Simulation summary

formula & symmetry & system & functional & computed band gap [eV] & expt. \\
\hline
C$_{5}$F$_{2}$BrI$_{2}$N & P2$_{1}$/c & at the lattice parameters of C$_{5}$H$_{2}$BrI$_{2}$N & DFT-LDA & 2.5 & - \\
KHg$_{2}$F$_{5}$ & Immm & - & HSE & 3.2 & - \\
Bi2Pb2O7 & Fd-3m & - & HSE & 3.1 & - \\
Pd$_{5}$Ge & Cmme & - & GGA-PBEsol & 0.0 & - \\
Rb$_{2}$K$_{2}$ZnP$_{2}$ & R$\bar{3}$m & uniaxial strain ε = +3.6% along [1$\bar{1}$00] & SCAN & 1.1 & - \\
OsO2F4 & P61 & +0.5% biaxial strain in the (0001) plane & rVV10 & 2.0 & - \\
FeGaIn & Pmmm & magnetic ordering: ferromagnetic & WC & 0.0 & - \\
Hf$_{2}$Nb$_{7}$C$_{6}$ & P1 & - & HSE & 0.0 & - \\
SrMg$_{3}$SnN$_{4}$ & Cm & - & HSE12 & 2.4 & - \\
SrCu2O2 & I41/amd & -1.5% biaxial strain in the (100) plane & r²SCAN & 2.1 & unstrained SrCu2O2 (tetragonal, I41/amd): band gap = 3.3 eV (direct) \\
TiZrCN & R3m & uniaxial strain ε = -2.4% along [1$\bar{1}$00] & HSE & 0.0 & - \\
In$_{2}$GeS & Pmn2$_{1}$ & at p = 6 GPa & r2SCAN+D3(BJ) & 0.0 & - \\